compound	case	method	remark	minimum Mo–Mo distance within the cluster [angstrom]	shortest distance to a surface O atom [angstrom]	Σq_Bader over the cluster atoms [e]	Hirshfeld net spin population N↑ − N↓ of the cluster [μB]	E_adh, frozen free-cluster reference (positive = bound) [eV]
Mo_5 cluster on the clean m-WO3(001) surface	lowest-energy flat-lying configuration	r2SCAN+rVV10	the flat form isn't level	2.22	1.96	3.30	0.3	11.19